DFT results

compound & symmetry & theory & volume [Å³ per atom] \\
\hline
LiMg$_6$InO$_8$ & I4/mmm & r2SCAN+rVV10 & 9.6 \\